Calculated properties

Crystal & Case & Functional & Remark & Result \\
\hline
gaseous TiCp(OiPr)3 & - & PBE0-D3(BJ) & - & minimum Ti-C distance from the central atom to a ligand 2.378 Å; longest Ti-C bond length, centre to ligand 2.391 Å; minimum Ti-O distance from the central atom to a ligand 1.797 Å; longest Ti-O bond length, centre to ligand 1.829 Å; q(Ti) of the central atom, IAO 1.43 e; QTAIM charge on the central Ti 2.19 e \\
gaseous TiCpF2⁻ & triplet, anion of: (cyclopentadienyl)difluorotitanium & ωB97X-D3(BJ) & a ground state's spin is unsure & length of the shortest bond between central Ti and ligand C 2.357 Å; maximum Ti–C distance (central atom to ligand) 2.432 Å; distance from central Ti to ligand F 1.919 Å; minimum angle between the Ti–Cp and Ti–F axes 125 deg; largest Cg–Ti–F angle (Cg = Cp ring centroid) 130 deg; ∠F–Ti–F 105 deg \\